Calculated properties

r²SCAN predicts that O_N (next to 6 Sc) in ordered Sc0.8In0.2N (C2/m) (1 in 15) has a substitutional energy of -2.6 eV.
PET-OMat-S (machine-learned potential) gives Ru2RhCo2 (R3m) (remark: without LO-TO splitting) a top zone-centre optical mode of 243 cm-1.
PET-OMat-S (machine-learned potential) predicts that As substituting for Si (next to 1 Mo, 5 Pt and 2 Si) in MoPt2Si3 (Pmc21) (1 in 12) has a substitutional energy of 1.0 eV.
PBEsol predicts that the (100) facet of TiGeSi (Fdd2) (6.1 Å film) has a work function of 4.1 eV.
PBE+D3(BJ) predicts that Cu_i[0] in HfSn2Se6 (C2/m) (27-atom cell, from the pure elements) has an E_f of 0.0 eV.
PBE gives V_Pt[0] in tetragonal Pt2Si (24-atom cell, Si-rich) (remark: doubtful: it includes the strain energy of another functional's geometry) an E_f of 0.5 eV.
r2SCAN+D4 predicts that a 2D form of CaCdBr4 has an electron affinity χ of 3.9 eV.
PBE predicts that ordered PtGe0.5Si0.5 (Pmn2_1) has an electronic density of states near the Fermi level (within about 0.2 eV) of 0.243 states/eV per atom.